Computed values

With HSE, we obtain for the complex formed by a substitutional C dopant and a substitutional N dopant in Si (in its lowest form at each charge) a ΔE^f (q = 0, hydrostatic, ΔV/V0 = -1.5%) of -334 meV, a ΔE^f (q = 0, hydrostatic, ΔV/V0 = +1.5%) of 318 meV, a formation energy shift for q = 0 under -2% in-plane biaxial strain on (001), energetically preferred orientation of -590 meV, a formation energy shift for q = 0 under +2% in-plane biaxial strain on (001), energetically preferred orientation of 508 meV, a formation energy at -1% strain under [110] uniaxial stress relative to the unstrained crystal, charge state 0, energetically most favourable orientation of -228 meV and a formation energy at +1% strain under [110] uniaxial stress relative to the unstrained crystal, charge state 0, energetically most favourable orientation of 24 meV.